Computed values

Within DD-RSH-CAM, Zr substituting for Al in GaAl$_3$P$_4$ [No. 215] (alloy with ordered site occupancies) is found to have a d$_{NN}$(Zr–P) at q = 0 of 2.53 Å and a zirconium displacement from the lattice site in the 0 charge state of 0.02 Å.